K2HgF5 [P4/mmm] / GGA-PBEsol / density of states within about 0.2 eV of the Fermi energy 0.648 states/eV per atom
MgTiCuZn [F-43m] / WC / density of states within about 0.2 eV of the Fermi energy 0.523 states/eV per atom / average band velocity magnitude at E_F 4.319 10⁵ m/s
WNbFe [Imma, No. 74] / r²SCAN / density of states within about 0.2 eV of the Fermi energy 0.750 states/eV per atom / electron spin polarization in an energy window around E_F -18.81 % / maximum atom-resolved spin moment 1.962 Bohr magnetons
Co₂ZrGe₂ [I4/mmm, No. 139], +1.6% (110) biaxial strain / GGA-PBEsol / density of states within about 0.2 eV of the Fermi energy 0.629 states/eV per atom / energy difference ΔE with respect to the unstrained lattice 7.844 meV/atom / average in-plane stress (tensile positive) 5.387 GPa
SrMoF₆ [C2/m, No. 12], +1.5% (100) biaxial strain / LDA / density of states within about 0.2 eV of the Fermi energy 0.909 states/eV per atom / electron spin polarization in an energy window around E_F 100 % / maximum atom-resolved spin moment 1.628 Bohr magnetons
ScTiPt2 [P4/mmm], on the lattice of ScTiNi2 / rev-vdW-DF2+SOC / density of states within about 0.2 eV of the Fermi energy 0.991 states/eV per atom
W₂Nb [Cmcm, No. 63] / TASK / density of states within about 0.2 eV of the Fermi energy 0.381 states/eV per atom
HfPtSe₃Te [P3m1, No. 156] / rVV10 / density of states within about 0.2 eV of the Fermi energy 0.173 states/eV per atom